DFT-LDA run on Hg₅S₂Te₃ [F222], I_{Te} defect (site 1 of 2), 1 out of 9 finished: substitution energy = -0.18 eV